V5O9 (space group P-1) was studied in r2SCAN, where its shear modulus G equals 68 GPa and its elastic modulus equals 173 GPa.

Within r2SCAN, Ta2Si3As (space group P3_112) is found to have a shear modulus G of 132 GPa and an elastic modulus of 318 GPa.

Within r²SCAN+rVV10, La3CS2 (space group I4/mmm) is found to have a shear modulus G of 48 GPa and an elastic modulus of 121 GPa.

Within r²SCAN+rVV10, Cs2Cu2SnSe2S2 (space group C2/c) is found to have a shear modulus G of 7 GPa and an elastic modulus of 19 GPa.

MoNbO4 (space group P2_1) was studied in r2SCAN, where its shear modulus G equals 107 GPa and its elastic modulus equals 281 GPa.

GaAlS3 (space group Cc) was studied in r²SCAN+rVV10, where its shear modulus G equals 28 GPa and its elastic modulus equals 68 GPa.

Sn3MnO8 (space group P2/c) was studied in r²SCAN+rVV10, where its shear modulus G equals 101 GPa and its elastic modulus equals 262 GPa.

Within r²SCAN+U, Ba4HgFe3(SO4)8 (space group P-3) is found to have a shear modulus G of 25 GPa and an elastic modulus of 62 GPa.

Cs2Sb3As3Te (space group P-1) was studied in r²SCAN+rVV10, where its shear modulus G equals 4 GPa and its elastic modulus equals 12 GPa.

PbBe2Hf6Si4Te2 (space group Cmmm) was studied in r²SCAN+rVV10, where its shear modulus G equals 70 GPa and its elastic modulus equals 170 GPa.

Within r2SCAN, SnZn3Ni4 (space group Pmmn) is found to have a shear modulus G of 35 GPa and an elastic modulus of 97 GPa.

MgCu2-type Mo2Hf was studied in r2SCAN, where its shear modulus G equals 71 GPa and its elastic modulus equals 192 GPa.